Simulation summary

When the reaction N2H4* + F* → NH2NH* + HF* on Ru(0001) precovered with 11.8 F per nm² (1.02 nm² cell) is calculated with RPBE//rev-vdW-DF2 (remark: not checked against measurements; an adsorbed state may be short-lived), the reaction energy (each species adsorbed separately) is 0.08 eV.
We ran RPBE//rev-vdW-DF2 on the reaction Al(CH3)2Cl2* + Cu* → Al(CH3)Cl2* + Cu(CH3)* on Al/Cu-terminated θ-CuAl2(101) (remark: this method puts whole depositions too far uphill) and found that its reaction energy (each species adsorbed separately) is 0.10 eV.
We ran r2SCAN on r2SCAN+rVV10 geometries on the reaction Zn-O + HCl → Zn-Cl + H-O of one molecule with one Zn-O bond in amorphous ZnSnO3 (at one 1.93 Å bond picked as typical, with the attacked Zn bonded to 4 O, and the leaving O to 3 Zn and 1 Sn at angles of 110°, 119° and 126° to the bond) (remark: the same calculation in r2SCAN+rVV10 missed its lab check on reaction energies; a learned potential made the glass; other bonds change too; the search is unsure in glasses with a metal; the molecule falls apart with no barrier; the attacked bond doesn't fully break; the energy may include a settling of the glass) and found that its reaction energy (from the free gas and the empty glass, negative if favourable) is 0.67 eV.
We ran optB88-vdW//rev-vdW-DF2 on the surface reaction NH2* + O* → NH* + OH* on D0₂₃-structured ZrAl3(110) terminated by Al (remark: not checked against measurements) and found that its reaction energy (each species adsorbed separately) is 0.67 eV.